Relaxed structures from a DFT study of Gd on Mg's site in Mg3CdTe4 (P-43m)

They can include metastable forms and reference structures, such as a clean host or a free molecule. Learned potentials proposed many of the starting structures, and made any amorphous part.

A periodic cell (Cd6GdMg17Te24, charge +1), relaxed in r2SCAN+rVV10 with forces of up to 0.15 eV/Å left:
48
Lattice="6.4584 -6.4584 6.4584 6.4584 -6.4584 -6.4584 6.4584 12.9167 0" pbc="T T T"
Te 8.162 -4.938 -4.954
Te 11.28 -1.645 -4.832
Te 8.092 1.625 -4.827
Te 11.259 4.808 -4.832
Mg 9.748 0.045 -3.264
Mg 9.613 6.395 -3.266
Mg 9.723 -6.501 -3.218
Gd 6.441 -3.22 -3.234
Mg 6.468 3.22 -3.234
Mg 12.886 3.216 -3.242
Te 11.27 -4.805 -1.668
Te 4.827 1.617 -1.663
Te 14.523 4.825 -1.672
Te 14.554 -1.645 -1.634
Te 11.292 1.637 -1.619
Te 8.079 4.792 -1.622
Te 8.194 -1.528 -1.527
Te 11.167 7.973 -1.53
Cd 12.971 -6.393 -0.089
Mg 16.073 3.189 -0.063
Mg 3.275 3.254 -0.055
Mg 16.137 -3.248 -0.015
Cd 12.923 -0.019 -0.016
Mg 9.682 3.214 -0.001
Cd 6.449 6.445 -0.016
Mg 9.603 9.694 0.048
Mg 9.752 -3.251 0.053
Cd 6.416 0.067 0.066
Cd 12.942 6.371 0.063
Te 11.168 -7.977 1.495
Te 8.065 -4.806 1.612
Te 4.814 -1.655 1.614
Te 14.538 1.626 1.625
Te 8.054 8.069 1.648
Te 11.308 -1.632 1.65
Te 8.102 1.638 1.656
Te 11.255 4.798 1.653
Mg 9.616 -6.413 3.24
Mg 6.441 -3.23 3.22
Mg 9.694 -0.012 3.224
Mg 6.47 3.246 3.22
Mg 12.888 3.193 3.221
Mg 9.664 6.449 3.224
Te 8.089 -1.65 4.802
Te 11.272 1.615 4.826
Te 14.542 4.794 4.79
Te 11.265 8.093 4.801
Cd 12.84 6.374 6.371

A periodic cell (Cd6GdMg17Te24, charge -1), relaxed in r2SCAN+rVV10 with forces of up to 0.14 eV/Å left:
48
Lattice="6.4584 -6.4584 6.4584 6.4584 -6.4584 -6.4584 6.4584 12.9167 0" pbc="T T T"
Te 8.355 -4.909 -4.917
Te 11.305 4.636 -4.889
Te 8.136 1.574 -4.839
Gd 6.22 -3.438 -3.413
Mg 9.87 6.52 -3.4
Mg 9.747 -0.054 -3.263
Mg 6.541 3.223 -3.26
Mg 9.748 -6.524 -3.204
Mg 12.916 3.197 -3.22
Te 11.343 -4.83 -1.678
Te 8.125 -1.674 -1.668
Te 14.567 -1.67 -1.656
Te 4.889 1.622 -1.71
Te 8.181 4.859 -1.739
Te 11.29 1.581 -1.644
Te 14.574 4.773 -1.626
Te 11.131 7.97 -1.333
Cd 12.993 -6.445 -0.07
Mg 16.162 -3.309 -0.054
Mg 9.686 3.217 -0.075
Cd 6.528 6.45 -0.097
Mg 9.722 -3.282 -0.039
Cd 6.467 -0.02 -0.044
Cd 12.917 -0.047 -0.011
Mg 16.22 3.09 -0.003
Mg 3.35 3.226 -0.049
Mg 9.506 9.818 0.012
Cd 12.975 6.331 0.096
Cd 18.302 0.981 0.967
Te 11.101 -7.854 1.503
Te 8.113 -4.82 1.608
Te 11.299 -1.703 1.609
Te 4.848 -1.642 1.591
Te 8.122 1.598 1.582
Te 14.477 1.615 1.626
Te 11.274 4.707 1.639
Te 4.912 4.834 1.581
Te 8.055 8.068 1.625
Mg 9.676 6.41 3.143
Mg 6.45 -3.251 3.172
Mg 9.708 -0.048 3.177
Mg 6.505 3.211 3.174
Mg 12.999 3.27 3.313
Mg 9.535 -6.463 3.356
Te 11.269 8.046 4.646
Te 8.121 -1.687 4.791
Te 11.289 1.576 4.758
Te 14.366 4.974 4.96

A periodic cell (Cd6GdMg17Te24, charge -3), relaxed in r2SCAN+rVV10 with forces of up to 0.12 eV/Å left:
48
Lattice="6.4584 -6.4584 6.4584 6.4584 -6.4584 -6.4584 6.4584 12.9167 0" pbc="T T T"
Te 8.396 -5.18 -4.952
Te 11.29 4.72 -4.859
Gd 6.462 -3.236 -3.663
Mg 9.85 6.597 -3.365
Mg 9.576 -0.077 -3.344
Mg 12.872 -3.279 -3.205
Mg 12.936 3.239 -3.232
Mg 9.885 -6.466 -3.062
Te 14.598 -1.611 -1.731
Te 11.261 1.579 -1.723
Te 8.147 4.919 -1.745
Te 4.767 1.754 -1.605
Te 14.629 4.735 -1.617
Te 11.529 -4.933 -1.506
Te 4.816 -4.803 -1.488
Te 8.121 -1.632 -1.515
Mg 9.813 -3.339 -0.091
Mg 16.146 -3.23 -0.054
Mg 3.112 -3.091 -0.078
Cd 12.931 -0.01 -0.089
Mg 9.693 3.251 -0.141
Cd 6.471 6.477 -0.093
Cd 6.551 -6.519 -0.019
Cd 6.395 0.075 -0.028
Mg 9.878 -9.812 0.098
Mg 3.042 3.381 0.103
Cd 18.33 1.039 0.935
Cd 13.973 -7.496 0.953
Te 10.991 -7.735 1.526
Te 8.101 1.723 1.543
Te 11.294 4.767 1.547
Te 8.126 -4.82 1.572
Te 14.543 -4.717 1.604
Te 4.818 -1.619 1.573
Te 11.33 -1.648 1.55
Te 14.464 1.635 1.603
Te 4.921 4.852 1.607
Te 8.057 8.123 1.555
Mg 6.476 -3.216 3.075
Mg 9.704 0.018 3.056
Mg 9.694 6.467 3.063
Mg 12.914 -3.21 3.232
Mg 12.971 3.299 3.258
Mg 9.51 -6.425 3.411
Te 8.122 -1.604 4.562
Te 11.269 8.1 4.564
Te 11.257 1.627 4.734
Te 14.314 4.953 4.955

A periodic cell (Cd6GdMg17Te24, charge -2, atomic moments summing to 0.5 μB), relaxed in r2SCAN+rVV10 with forces of up to 0.12 eV/Å left:
48
Lattice="6.4584 -6.4584 6.4584 6.4584 -6.4584 -6.4584 6.4584 12.9167 0" pbc="T T T"
Te 8.408 -4.979 -4.926
Te 11.251 4.715 -4.879
Te 8.168 1.679 -4.829
Gd 6.329 -3.221 -3.613
Mg 9.858 6.604 -3.362
Mg 9.704 -0.017 -3.263
Mg 6.518 3.259 -3.258
Mg 12.908 3.257 -3.26
Mg 12.848 -3.297 -3.213
Mg 9.869 -6.401 -3.097
Te 8.123 -8.109 -1.679
Te 14.553 -1.63 -1.724
Te 4.92 1.619 -1.695
Te 11.315 1.612 -1.66
Te 8.165 4.913 -1.731
Te 8.187 -1.678 -1.606
Te 11.574 -4.989 -1.48
Te 11.243 8.123 -1.446
Mg 9.845 -3.371 -0.098
Mg 16.151 -3.242 -0.102
Mg 3.308 3.228 -0.063
Mg 9.694 3.25 -0.1
Cd 6.484 6.468 -0.078
Cd 6.541 -6.504 0.017
Mg 3.09 -3.064 -0.044
Cd 6.508 -0.025 -0.022
Cd 12.935 -0.032 -0.03
Mg 16.212 3.102 -0.043
Cd 13.629 -7.273 0.731
Cd 18.317 1.046 0.959
Te 10.878 -7.786 1.479
Te 8.11 -4.771 1.59
Te 11.303 -1.67 1.584
Te 4.821 -1.593 1.592
Te 14.475 1.648 1.608
Te 8.107 1.682 1.573
Te 4.876 4.84 1.59
Te 11.293 4.779 1.576
Te 8.051 8.125 1.571
Mg 6.429 -3.214 3.124
Mg 9.71 0.015 3.122
Mg 9.661 6.452 3.083
Mg 12.991 3.323 3.269
Mg 9.475 -6.397 3.406
Te 11.262 8.064 4.595
Te 8.181 -1.696 4.675
Te 11.29 1.622 4.736
Te 14.316 4.993 4.978

A periodic cell (Cd6GdMg17Te24, atomic moments summing to 0.5 μB), relaxed in r2SCAN+rVV10 with forces of up to 0.13 eV/Å left:
48
Lattice="6.4584 -6.4584 6.4584 6.4584 -6.4584 -6.4584 6.4584 12.9167 0" pbc="T T T"
Cd 5.814 -5.775 -5.763
Te 8.46 -4.915 -4.931
Te 8.152 1.605 -4.846
Te 11.231 4.701 -4.81
Gd 6.322 -3.458 -3.45
Mg 9.663 6.371 -3.254
Mg 9.811 -6.579 -3.19
Mg 9.722 -0.036 -3.243
Mg 12.918 3.181 -3.236
Te 11.323 -4.823 -1.666
Te 8.084 -1.666 -1.661
Te 14.553 -1.649 -1.655
Te 4.868 1.585 -1.734
Te 14.493 4.847 -1.668
Te 11.295 1.59 -1.635
Te 8.063 4.78 -1.628
Te 11.108 7.978 -1.463
Mg 16.163 -3.276 -0.085
Mg 16.097 3.2 -0.09
Mg 3.381 3.272 -0.129
Cd 12.979 -6.413 -0.047
Mg 9.714 -3.256 -0.03
Cd 6.436 -0.001 -0.012
Cd 12.946 -0.007 0.011
Mg 9.697 3.198 -0.032
Cd 6.475 6.477 -0.016
Mg 9.514 9.812 -0.032
Cd 12.912 6.406 0.086
Te 11.121 -7.938 1.496
Te 8.12 -4.834 1.607
Te 4.862 -1.703 1.585
Te 11.299 -1.666 1.603
Te 8.109 1.595 1.601
Te 14.572 1.631 1.64
Te 11.291 4.733 1.647
Te 4.867 4.827 1.611
Te 8.098 8.079 1.631
Mg 6.495 -3.255 3.191
Mg 12.954 -3.259 3.173
Mg 9.715 -0.025 3.191
Mg 6.493 3.215 3.182
Mg 9.691 6.405 3.178
Mg 9.533 -6.508 3.335
Mg 13.02 3.275 3.302
Te 11.237 8.115 4.714
Te 8.109 -1.647 4.798
Te 11.314 1.602 4.766
Te 14.329 5.005 4.988

A periodic cell (Cd12GdMg35Te48, charge +1), relaxed in r2SCAN+rVV10:
96
Lattice="6.4584 12.9167 6.4584 6.4584 6.4584 -12.9167 -6.4584 12.9167 -6.4584" pbc="T T T"
Te 1.63 17.743 -14.564
Mg 3.231 16.16 -12.916
Mg 3.296 22.578 -12.857
Cd 0.048 19.305 -12.837
Te 4.723 11.4 -11.402
Te 1.613 14.579 -11.303
Te 8.098 14.566 -11.275
Te -1.658 17.728 -11.266
Te 4.82 17.749 -11.287
Te 1.636 21.019 -11.271
Te 4.844 24.22 -11.268
Gd 6.454 9.693 -9.685
Mg 3.161 12.982 -9.666
Mg 0.002 16.157 -9.685
Mg 6.456 16.167 -9.691
Mg 3.233 19.37 -9.678
Mg 6.454 22.594 -9.691
Mg 3.231 25.833 -9.675
Mg 6.455 29.049 -9.692
Te 1.629 11.281 -8.107
Te -1.62 14.536 -8.121
Te 4.818 14.566 -8.104
Te 1.632 17.741 -8.094
Te 8.09 17.747 -8.093
Te 4.819 21.012 -8.097
Te 1.635 24.205 -8.091
Te 8.068 24.217 -8.115
Te 4.816 27.48 -8.095
Te 4.712 7.983 -7.984
Te 8.189 11.397 -7.986
Cd 0.01 12.93 -6.461
Mg -3.162 16.179 -6.524
Mg 3.224 16.159 -6.454
Mg 9.681 16.152 -6.468
Cd 0.01 19.389 -6.468
Cd 6.443 19.372 -6.467
Mg 3.226 22.603 -6.464
Mg 9.615 22.576 -6.525
Cd 6.441 25.84 -6.464
Mg 3.157 9.723 -6.398
Cd 6.406 13.005 -6.38
Te -1.615 11.269 -4.853
Te -4.728 14.448 -4.94
Te 1.612 8.079 -4.806
Te 4.823 11.279 -4.819
Te 1.641 14.553 -4.827
Te 8.108 14.577 -4.799
Te -1.626 17.743 -4.831
Te 4.821 17.744 -4.827
Te 11.279 17.738 -4.819
Te 1.64 21.008 -4.83
Te 8.083 21.011 -4.826
Te 4.823 24.197 -4.835
Mg 9.609 19.311 -3.259
Mg -3.159 19.436 -3.262
Mg 0.005 22.605 -3.256
Mg 3.231 25.829 -3.251
Mg 3.229 6.467 -3.223
Mg 0.004 9.702 -3.229
Mg 6.46 9.694 -3.211
Mg -3.164 12.861 -3.21
Mg 3.221 12.921 -3.224
Mg 0.011 16.149 -3.234
Mg 6.432 16.146 -3.224
Mg 3.223 19.372 -3.234
Mg 6.441 22.604 -3.238
Te -1.659 8.118 -1.663
Te 1.652 24.18 -1.662
Te 1.627 4.815 -1.647
Te 4.819 8.097 -1.636
Te 1.633 11.284 -1.636
Te 4.813 14.546 -1.637
Te -1.632 14.556 -1.642
Te 1.634 17.74 -1.639
Te 8.063 17.721 -1.616
Te -1.611 21.035 -1.626
Te 4.819 21.008 -1.648
Cd 0.054 6.552 -0.087
Mg 3.235 9.701 -0.007
Cd 0.008 12.918 0.003
Cd 6.454 12.92 -0.007
Mg 3.222 16.143 -0.007
Mg 9.676 16.135 0.002
Cd 0.018 19.38 -0.003
Cd 6.436 19.378 0
Mg 3.233 22.592 -0.01
Te 4.824 11.285 1.628
Te 8.089 14.546 1.634
Te 1.633 14.556 1.632
Te 4.811 17.737 1.628
Te 1.64 21.02 1.634
Mg 3.217 12.907 3.21
Mg 6.449 16.143 3.204
Mg 3.223 19.372 3.212
Te 4.811 14.556 4.805
Cd 6.404 12.84 6.368

A periodic cell (Cd12GdMg35Te48, charge -1), relaxed in r2SCAN+rVV10:
96
Lattice="6.4584 12.9167 6.4584 6.4584 6.4584 -12.9167 -6.4584 12.9167 -6.4584" pbc="T T T"
Mg 3.161 12.93 -16.073
Mg -0.047 16.172 -16.091
Mg 3.267 19.396 -16.072
Te 4.742 14.632 -14.52
Te 1.581 17.807 -14.496
Te 4.794 21.076 -14.463
Te 4.776 27.512 -14.527
Cd -0.057 12.944 -12.853
Mg 3.17 16.214 -12.861
Mg 3.276 9.628 -12.812
Cd 6.414 19.442 -12.837
Mg 3.202 22.677 -12.841
Cd 6.4 25.932 -12.841
Cd 0.014 19.359 -12.735
Cd 5.288 7.496 -11.851
Te 4.657 11.59 -11.327
Te 1.551 14.648 -11.24
Te 8.064 14.627 -11.201
Te -1.708 17.763 -11.187
Te 4.764 17.798 -11.217
Te 1.616 21.088 -11.185
Te 8.029 21.073 -11.212
Te 4.786 24.27 -11.199
Te 8.077 27.513 -11.212
Gd 6.219 9.541 -9.812
Mg 3.298 6.557 -9.74
Mg 9.616 19.387 -9.662
Mg -0.104 9.753 -9.613
Mg 9.653 12.95 -9.63
Mg 3.093 13.062 -9.581
Mg -0.048 16.208 -9.607
Mg 6.392 16.203 -9.62
Mg 3.196 19.435 -9.6
Mg 6.428 22.684 -9.597
Mg 3.17 25.891 -9.612
Te -1.663 14.576 -8.084
Te 1.574 11.335 -8.023
Te 8.035 11.329 -8.025
Te 4.758 14.624 -8.005
Te 1.588 17.811 -8.011
Te 8.012 17.79 -8.021
Te 4.766 21.091 -8.023
Te 8.07 24.217 -7.973
Te 1.573 24.267 -8.008
Te 4.775 27.507 -8.018
Te 4.648 8.037 -7.756
Mg 3.163 3.296 -6.431
Cd -0.06 6.508 -6.437
Cd -0.076 12.976 -6.388
Cd 6.38 12.955 -6.384
Mg 9.598 16.132 -6.425
Mg -3.173 16.212 -6.435
Mg 3.166 16.213 -6.364
Cd 6.379 19.439 -6.383
Cd -0.006 19.484 -6.361
Mg 3.185 22.686 -6.369
Mg 3.083 9.779 -6.281
Te -4.626 14.503 -4.876
Te -1.67 11.291 -4.788
Te 11.194 17.616 -4.785
Te -1.639 17.821 -4.768
Te 1.536 8.111 -4.714
Te 4.755 11.348 -4.717
Te 1.577 14.603 -4.748
Te 8.003 14.576 -4.749
Te 4.76 17.799 -4.736
Te 1.602 21.106 -4.72
Te 7.964 21.074 -4.743
Te 4.747 24.288 -4.732
Mg -0.044 3.274 -3.186
Mg 3.172 6.498 -3.152
Mg -0.059 9.754 -3.163
Mg -0.045 16.21 -3.154
Mg 6.407 9.749 -3.143
Mg 3.175 12.998 -3.124
Mg 6.426 16.227 -3.145
Mg 3.179 19.448 -3.142
Mg 0.038 22.755 -3.061
Mg 3.063 25.803 -3.072
Te 1.587 4.863 -1.555
Te 4.779 8.133 -1.575
Te 1.585 11.333 -1.553
Te 4.78 14.637 -1.551
Te 1.578 17.807 -1.553
Te 8.074 17.851 -1.612
Te 4.74 21.092 -1.545
Te 1.412 24.422 -1.405
Cd 0.008 6.622 -0.013
Mg 3.064 22.752 -0.017
Mg 3.207 9.743 0.064
Cd 6.403 12.999 0.107
Mg 3.172 16.214 0.084
Te 4.795 11.307 1.697
Te 8.077 14.618 1.696
Te 4.786 17.807 1.688
Te 4.747 14.584 4.732

A periodic cell (Cd12GdMg35Te48, atomic moments summing to 0.5 μB), relaxed in r2SCAN+rVV10:
96
Lattice="6.4584 12.9167 6.4584 6.4584 6.4584 -12.9167 -6.4584 12.9167 -6.4584" pbc="T T T"
Te 4.774 14.586 -14.561
Te 4.808 27.48 -14.564
Te 1.61 17.762 -14.54
Te 4.845 21.028 -14.509
Mg 3.209 16.168 -12.898
Cd 6.469 19.386 -12.879
Mg 3.218 22.611 -12.909
Cd 6.431 25.868 -12.899
Cd 0.021 19.323 -12.81
Cd 5.829 7.143 -12.226
Te 4.67 11.464 -11.412
Te 1.595 14.589 -11.293
Te 8.087 14.572 -11.252
Te 4.805 17.755 -11.267
Te 1.628 21.032 -11.256
Te 8.083 21.022 -11.252
Te 4.792 24.214 -11.282
Te 8.079 27.499 -11.275
Te -1.681 17.729 -11.245
Gd 6.3 9.481 -9.892
Mg -0.003 16.171 -9.678
Mg 6.437 16.165 -9.67
Mg 9.668 19.347 -9.692
Mg 3.224 19.39 -9.658
Mg 6.421 22.615 -9.688
Mg 3.202 25.84 -9.674
Mg 9.632 25.846 -9.682
Mg 6.439 29.04 -9.652
Mg 3.139 13 -9.639
Te 11.2 21.083 -8.169
Te 1.606 11.294 -8.081
Te 8.047 11.271 -8.113
Te -1.619 14.54 -8.149
Te 4.802 14.573 -8.076
Te 1.618 17.766 -8.07
Te 8.059 17.756 -8.071
Te 4.802 21.032 -8.072
Te 1.615 24.218 -8.066
Te 7.995 24.249 -8.088
Te 4.77 27.486 -8.067
Te 4.666 7.969 -7.907
Mg 9.654 16.126 -6.477
Mg -3.088 16.229 -6.547
Mg 9.595 22.609 -6.517
Mg 3.133 9.738 -6.365
Cd -0.032 12.948 -6.439
Cd 6.422 12.928 -6.44
Mg 3.213 16.176 -6.429
Cd 0.029 19.445 -6.422
Cd 6.434 19.4 -6.432
Mg 3.217 22.63 -6.425
Cd 6.372 25.843 -6.41
Te -4.459 14.493 -4.892
Te 1.59 8.081 -4.782
Te -1.615 11.241 -4.839
Te 4.806 11.293 -4.797
Te 8.062 14.549 -4.819
Te 1.626 14.56 -4.809
Te 11.195 17.655 -4.753
Te -1.602 17.786 -4.812
Te 4.805 17.762 -4.797
Te 8.066 21.035 -4.796
Te 1.626 21.07 -4.766
Te 4.759 24.228 -4.763
Mg -0.012 3.26 -3.247
Mg 3.213 6.478 -3.207
Mg -0.01 9.697 -3.206
Mg 6.448 9.707 -3.198
Mg -3.101 12.832 -3.152
Mg 3.209 12.932 -3.197
Mg 6.423 16.142 -3.213
Mg 0.004 16.163 -3.213
Mg 9.606 19.32 -3.225
Mg -3.222 19.383 -3.223
Mg 3.212 19.404 -3.201
Mg 6.401 22.616 -3.213
Mg 0.065 22.714 -3.108
Mg 3.085 25.768 -3.104
Te 1.616 4.835 -1.614
Te 4.813 8.103 -1.624
Te 1.624 11.284 -1.607
Te 4.795 14.559 -1.609
Te 1.615 17.763 -1.609
Te 8 17.75 -1.587
Te 4.752 21.073 -1.607
Te 1.393 24.418 -1.408
Cd 0.03 6.566 -0.056
Mg 3.086 22.732 -0.055
Mg 3.239 9.701 0.024
Cd 6.43 12.932 0.038
Mg 3.206 16.162 0.021
Mg 9.626 16.153 0.019
Cd 6.373 19.427 0.004
Te 4.825 11.268 1.658
Te 8.08 14.551 1.667
Te 4.784 17.768 1.655

A periodic cell (Cd6GdMg17Te24, atomic moments summing to 0.6 μB), relaxed in r2SCAN+rVV10 with forces of up to 0.13 eV/Å left:
48
Lattice="6.4584 -6.4584 6.4584 6.4584 -6.4584 -6.4584 6.4584 12.9167 0" pbc="T T T"
Te 8.155 -4.949 -4.97
Te 11.262 -1.633 -4.844
Te 8.086 1.62 -4.837
Te 11.263 4.819 -4.84
Mg 9.699 -6.484 -3.234
Gd 6.448 -3.225 -3.219
Mg 12.909 -3.188 -3.238
Mg 9.719 0.032 -3.248
Mg 6.465 3.206 -3.234
Mg 12.885 3.231 -3.242
Mg 9.64 6.41 -3.247
Te 11.244 -4.771 -1.693
Te 4.824 1.615 -1.662
Te 14.522 4.823 -1.668
Te 14.555 -1.639 -1.631
Te 11.286 1.642 -1.625
Te 8.08 4.788 -1.626
Te 8.192 -1.511 -1.505
Te 11.172 7.961 -1.511
Cd 12.917 -6.397 -0.102
Mg 3.25 3.231 -0.052
Mg 16.099 3.212 -0.058
Mg 9.722 -3.241 0.045
Mg 16.137 -3.244 -0.001
Cd 12.918 -0.012 -0.015
Mg 9.681 3.214 0.011
Cd 6.452 6.442 -0.015
Mg 9.633 9.682 0.042
Cd 6.445 0.061 0.062
Cd 12.913 6.379 0.059
Te 11.183 -7.973 1.482
Te 8.067 -4.816 1.628
Te 4.816 -1.649 1.627
Te 11.31 -1.634 1.649
Te 14.554 1.616 1.613
Te 8.049 8.072 1.65
Te 8.098 1.665 1.684
Te 11.259 4.773 1.679
Mg 9.641 -6.438 3.224
Mg 6.442 -3.232 3.22
Mg 9.688 -0.013 3.221
Mg 12.904 3.168 3.219
Mg 9.672 6.453 3.222
Te 8.089 -1.644 4.797
Te 11.268 1.612 4.83
Te 14.567 4.754 4.764
Te 11.266 8.089 4.798
Cd 12.897 6.379 6.358

A periodic cell (Cd6GdMg17Te24, charge +1), relaxed in HSE06 with forces of up to 0.17 eV/Å left:
48
Lattice="6.4584 -6.4584 6.4584 6.4584 -6.4584 -6.4584 6.4584 12.9167 0" pbc="T T T"
Te 8.146 -4.917 -4.932
Te 11.273 -1.645 -4.835
Te 8.092 1.621 -4.83
Te 11.262 4.815 -4.833
Mg 9.744 0.042 -3.26
Mg 9.618 6.399 -3.261
Mg 9.721 -6.499 -3.223
Gd 6.435 -3.224 -3.235
Mg 6.468 3.217 -3.236
Mg 12.887 3.22 -3.242
Te 11.268 -4.806 -1.668
Te 4.829 1.613 -1.663
Te 14.522 4.831 -1.67
Te 14.551 -1.642 -1.634
Te 11.292 1.639 -1.62
Te 8.075 4.793 -1.623
Te 11.186 7.993 -1.553
Te 8.173 -1.549 -1.55
Cd 12.963 -6.399 -0.083
Mg 3.27 3.248 -0.054
Mg 16.079 3.194 -0.06
Mg 9.745 -3.249 0.047
Mg 16.138 -3.245 -0.014
Cd 12.921 -0.016 -0.014
Mg 9.682 3.216 0
Cd 6.448 6.445 -0.015
Mg 9.611 9.69 0.043
Cd 6.419 0.061 0.06
Cd 12.935 6.379 0.057
Te 11.188 -8.001 1.518
Te 8.064 -4.809 1.612
Te 4.819 -1.656 1.614
Te 11.306 -1.633 1.649
Te 14.543 1.627 1.625
Te 8.054 8.072 1.646
Te 8.097 1.639 1.655
Te 11.261 4.799 1.654
Mg 9.622 -6.419 3.236
Mg 6.442 -3.233 3.222
Mg 9.693 -0.012 3.225
Mg 6.465 3.249 3.22
Mg 12.89 3.189 3.22
Mg 9.667 6.45 3.224
Te 8.086 -1.65 4.806
Te 11.272 1.614 4.827
Te 14.544 4.791 4.789
Te 11.267 8.091 4.807
Cd 12.848 6.38 6.377

A periodic cell (Cd6GdMg17Te24, net moment 1 μB), relaxed in HSE06 with forces of up to 0.13 eV/Å left:
48
Lattice="6.4584 -6.4584 6.4584 6.4584 -6.4584 -6.4584 6.4584 12.9167 0" pbc="T T T"
Cd 5.832 -5.797 -5.789
Te 8.442 -4.898 -4.914
Te 8.149 1.602 -4.847
Te 11.225 4.707 -4.804
Gd 6.315 -3.451 -3.444
Mg 9.664 6.382 -3.253
Mg 9.809 -6.571 -3.191
Mg 9.719 -0.038 -3.24
Mg 12.915 3.186 -3.231
Te 11.325 -4.823 -1.663
Te 8.082 -1.681 -1.676
Te 14.551 -1.648 -1.652
Te 4.869 1.583 -1.729
Te 14.497 4.848 -1.665
Te 11.294 1.592 -1.634
Te 8.065 4.781 -1.634
Te 11.12 7.992 -1.481
Mg 16.161 -3.275 -0.082
Mg 16.099 3.205 -0.08
Mg 3.378 3.269 -0.122
Cd 12.976 -6.421 -0.044
Mg 9.71 -3.256 -0.032
Cd 6.446 -0.009 -0.02
Cd 12.944 -0.007 0.01
Mg 9.695 3.2 -0.031
Cd 6.477 6.475 -0.019
Mg 9.522 9.806 -0.031
Cd 12.909 6.409 0.078
Te 11.138 -7.956 1.51
Te 8.116 -4.835 1.607
Te 4.861 -1.698 1.585
Te 11.299 -1.669 1.603
Te 8.106 1.597 1.603
Te 14.571 1.631 1.637
Te 11.291 4.737 1.648
Te 4.866 4.828 1.612
Te 8.092 8.082 1.633
Mg 6.493 -3.253 3.192
Mg 12.953 -3.26 3.173
Mg 9.712 -0.028 3.193
Mg 6.491 3.218 3.185
Mg 9.688 6.408 3.18
Mg 9.541 -6.509 3.328
Mg 13.018 3.272 3.299
Te 11.231 8.124 4.717
Te 8.108 -1.652 4.801
Te 11.313 1.603 4.766
Te 14.346 4.99 4.977

A periodic cell (Cd6GdMg17Te24, charge -1), relaxed in HSE06 with forces of up to 0.16 eV/Å left:
48
Lattice="6.4584 -6.4584 6.4584 6.4584 -6.4584 -6.4584 6.4584 12.9167 0" pbc="T T T"
Te 8.349 -4.891 -4.897
Te 11.29 4.636 -4.875
Te 8.132 1.572 -4.842
Gd 6.218 -3.435 -3.409
Mg 9.863 6.521 -3.388
Mg 9.744 -0.052 -3.262
Mg 6.537 3.219 -3.261
Mg 9.748 -6.521 -3.204
Mg 12.918 3.201 -3.215
Te 11.34 -4.825 -1.678
Te 8.12 -1.678 -1.676
Te 14.563 -1.669 -1.655
Te 4.886 1.62 -1.706
Te 8.174 4.853 -1.734
Te 11.29 1.583 -1.644
Te 14.575 4.777 -1.623
Te 11.153 7.985 -1.361
Cd 12.983 -6.448 -0.066
Mg 16.16 -3.308 -0.055
Mg 9.688 3.217 -0.071
Cd 6.526 6.449 -0.094
Mg 9.717 -3.279 -0.039
Cd 6.468 -0.022 -0.045
Cd 12.918 -0.042 -0.01
Mg 16.221 3.098 0.002
Mg 3.345 3.227 -0.046
Mg 9.519 9.808 0.005
Cd 12.97 6.339 0.086
Cd 18.313 0.961 0.95
Te 11.123 -7.882 1.52
Te 8.11 -4.823 1.61
Te 11.298 -1.703 1.608
Te 4.848 -1.643 1.592
Te 8.118 1.602 1.582
Te 14.489 1.615 1.623
Te 11.281 4.711 1.641
Te 4.906 4.833 1.58
Te 8.054 8.073 1.625
Mg 9.673 6.41 3.143
Mg 6.451 -3.248 3.174
Mg 9.704 -0.048 3.177
Mg 6.5 3.215 3.173
Mg 9.546 -6.468 3.348
Mg 13.001 3.264 3.308
Te 11.257 8.058 4.644
Te 8.118 -1.683 4.795
Te 11.291 1.577 4.757
Te 14.388 4.955 4.942

A periodic cell (Cd6GdMg17Te24, net moment 1 μB), relaxed in HSE06:
48
Lattice="6.4584 -6.4584 6.4584 6.4584 -6.4584 -6.4584 6.4584 12.9167 0" pbc="T T T"
Te 8.151 -4.937 -4.963
Te 11.252 -1.634 -4.845
Te 8.083 1.616 -4.843
Te 11.268 4.822 -4.845
Mg 9.697 -6.482 -3.244
Gd 6.45 -3.232 -3.22
Mg 12.904 -3.18 -3.239
Mg 9.713 0.033 -3.246
Mg 6.468 3.204 -3.239
Mg 12.886 3.235 -3.242
Mg 9.645 6.409 -3.244
Te 11.236 -4.767 -1.699
Te 4.824 1.613 -1.669
Te 14.528 4.827 -1.668
Te 14.551 -1.638 -1.629
Te 11.285 1.644 -1.625
Te 8.08 4.786 -1.626
Te 8.182 -1.516 -1.515
Te 11.18 7.964 -1.52
Cd 12.901 -6.399 -0.101
Mg 3.248 3.228 -0.055
Mg 16.106 3.213 -0.057
Mg 9.717 -3.232 0.04
Mg 16.138 -3.244 -0.004
Cd 12.915 -0.008 -0.011
Mg 9.681 3.215 0.012
Cd 6.45 6.439 -0.013
Mg 9.637 9.671 0.037
Cd 6.445 0.062 0.059
Cd 12.908 6.379 0.058
Te 11.197 -7.995 1.494
Te 8.07 -4.818 1.624
Te 4.817 -1.653 1.623
Te 14.563 1.616 1.613
Te 11.307 -1.634 1.651
Te 8.093 1.667 1.686
Te 11.263 4.771 1.684
Te 8.051 8.072 1.652
Mg 9.65 -6.447 3.211
Mg 6.445 -3.233 3.22
Mg 9.688 -0.011 3.224
Mg 12.911 3.162 3.219
Mg 9.672 6.451 3.225
Te 8.086 -1.642 4.799
Te 11.272 1.612 4.83
Te 14.575 4.752 4.761
Te 11.271 8.086 4.799
Cd 12.908 6.381 6.359
